Crystal & Symmetry & System & Method & Formation energy per atom [eV atom⁻¹] \\
\hline
ScNiPdSn & Fm-3m & random-alloy phase & DFT-r2SCAN & -0.7 \\